Computed values

Calculations on PbGe5C2 (space group P3m1) with GFN1-xTB (tight binding) yield a density of states within about 0.2 eV of the Fermi energy of 0.490 states/eV per atom.
Calculations on GaPtAg2 (space group F-43m) with WC yield a density of states within about 0.2 eV of the Fermi energy of 0.343 states/eV per atom and a mean magnitude of the group velocity on the Fermi surface of 10.11 10⁵ m/s.
Calculations on HgI (dimercury diiodide) (space group P6_3mc) with rSCAN (remark: doubtful) yield a density of states within about 0.2 eV of the Fermi energy of 0.405 states/eV per atom and a mean magnitude of the group velocity on the Fermi surface of 3.428 10⁵ m/s.
Calculations on CuPtAsS2 (space group Cmc2_1) (uniaxial [010] strain of +2.4%) with optB88-vdW (remark: doubtful) yield a density of states within about 0.2 eV of the Fermi energy of 0.102 states/eV per atom.
With revPBE, we obtain for PdCuSn8 (space group C222) (on the lattice of PdAuSn8) a density of states within about 0.2 eV of the Fermi energy of 0.438 states/eV per atom.
With DFT-PBEsol, we obtain for Si2CSn (space group Pmm2) (under 10 GPa) a density of states within about 0.2 eV of the Fermi energy of 0.232 states/eV per atom and a mean magnitude of the group velocity on the Fermi surface of 8.660 10⁵ m/s.
Calculations on Ga2In2N3Sb (space group Pm) with DFT-PBE yield a density of states within about 0.2 eV of the Fermi energy of 0.127 states/eV per atom.
With r2SCAN+D3(BJ), we obtain for Bi2Sr4PN (space group Amm2) (remark: doubtful) a density of states within about 0.2 eV of the Fermi energy of 0.276 states/eV per atom.
Calculations on GaB4As5 (space group R3m) with GFN1-xTB (tight binding) yield a density of states within about 0.2 eV of the Fermi energy of 0.077 states/eV per atom.
With DFT-r2SCAN, we obtain for PbTh (space group Pm-3m) a density of states within about 0.2 eV of the Fermi energy of 1.672 states/eV per atom and an energy relative to the I41/amd phase of 83.67 meV atom⁻¹.
Measurements on Pd (Fm-3m) find a shear modulus of 43 GPa (polycrystal, 298 K, coarse-grained, ultrasonic), a Young's modulus of 117 GPa (99.5% purity), a C11 of 234.1 GPa (fcc, 0 K) and a C12 of 176.04 GPa (fcc, single crystal, 300 K, adiabatic). With DFT-PBE, we obtain for Pd (palladium) a density of states within about 0.2 eV of the Fermi energy of 2.252 states/eV per atom, a mean magnitude of the group velocity on the Fermi surface of 2.787 10⁵ m/s, a GH of 45.42 GPa, an E_VRH of 125.3 GPa, an elastic stiffness coefficient c11 of 206.2 GPa and an elastic stiffness coefficient c12 of 155.8 GPa.
With MS2, we obtain for Ni3IrSi4 (space group Pm) a density of states within about 0.2 eV of the Fermi energy of 0.258 states/eV per atom.